crystal; system; functional; remark; result
silicon (100)-(2×1) with a single hydrogen on each dimer atom; etch step (*Si)2(*SiH)SiH + HF(g) → (*Si)2SiHF + *SiH2 (HF breaking the Si-Si dimer bond), 1.18 nm² surface cell; transition-state theory on HSE06-D3(BJ)//r2SCAN+rVV10; r2SCAN+rVV10 missed its lab check on barriers; "common logarithm of the reaction frequency per free site in s⁻¹ at 25 °C, gas supplied at 1 Torr -20.1; common logarithm of the reaction frequency per free site in s⁻¹ at 250 °C, gas supplied at 1 Torr -10.0; common logarithm of the reaction frequency per free site in s⁻¹ at 600 °C, gas supplied at 1 Torr -4.5; log10 of the first-order rate constant in s⁻¹ for reaction of the adsorbed reactant at 25 °C -13.7; log10 of the first-order rate constant in s⁻¹ for reaction of the adsorbed reactant at 250 °C -2.6"
Si₀.₅Ge₀.₅(100) (2×1) reconstruction with one H on each atom of the dimers; etch step (*Ge)2(*GeH)SiF + HF(g) → (*Ge)2SiF2 + *GeH2 (HF breaking the Si-Ge dimer bond), initial Si site coordination: 1 F at 1.61 Å + 3 Ge at 2.38/2.39/2.45 Å, A_cell = 1.22 nm²; transition-state theory on RPBE//r2SCAN+rVV10; "r2SCAN+rVV10 missed its lab check on barriers; one random arrangement of the alloy"; "common logarithm of the reaction frequency per free site in s⁻¹ at 25 °C, gas supplied at 1 Torr -18.8; common logarithm of the reaction frequency per free site in s⁻¹ at 250 °C, gas supplied at 1 Torr -9.3; common logarithm of the reaction frequency per free site in s⁻¹ at 600 °C, gas supplied at 1 Torr -4.2"